Within DFT (r2SCAN), Pb on In's site in zinc-blende InAs [F-43m] (charge +1) is found to have a Pb displacement from the ideal lattice site of 0.00 Å.